monoclinic Zr-Ag-Au-In compound Zr8AgAuIn2 in C2/m | DFT (LDA) (remark: doubtful: it includes the strain energy of another functional's geometry) | energy of mixing from Zr4AgIn and Zr4AuIn in the Cmmm structure: 0.133 meV/atom